crystal; symmetry; system; method; remark; isotropic ²⁹Si hyperfine parameter A_iso [MHz]; anisotropic HF interaction constant b for ²⁹Si (defined by A∥ = a + 2b) [MHz]
3C-silicon carbide; No. 216; hydrogen at an interstitial site next to boron at the carbon position (Hᵢ–B_{C}), 3C polytype, charge +1, spin 1/2, about C2v symmetry, nucleus: Si with 3 C at 1.87 to 1.88 Å and 1 B at 2.01 Å, 2.01 Å from the atom with the most spin, mean of 2 alike; DD-PBE0 on HSE06 geometries; "probably depends on the cell's size; the isotropic part lacks core polarization"; 6.83; -9.84